With r²SCAN+rVV10, we obtain for a surface Al atom (bonded to 3 O, and to Cl of the adsorbate; 0.5 Å below the adsorbate-free surface's top heavy atom) beside intact adsorbed AlCl3 on bare amorphous Al2O3 (coverage 0.90 per nm²) (remark: one small patch, and a learned potential made the glass; partly dissociated, with a bond stretched by over 18%; a bond of the surface opens) a shortest Al-O bond distance of 1.74 angstrom, a maximum Al–O bond length of 1.78 angstrom and a surface–adsorbate Al–Cl bond length of 2.18 angstrom.